Calculated properties

r2SCAN on r2SCAN+rVV10 geometries run on p(2×1)-O/Mo(110) (0.5 ML, threefold hollow), surface Mo atom (bonded to H, O and 10 Mo; 1.1 Å below the adsorbate-free surface's top heavy atom) beside reacted HF (split into F (on Mo) and H (on Mo)), coverage 0.89 per nm² (remark: other products may be lower) finished: Bader effective charge of molybdenum in the ground state = 0.51 e, Bader atomic charge q(Mo) in the core-hole final state, hole charge counted = 0.06 e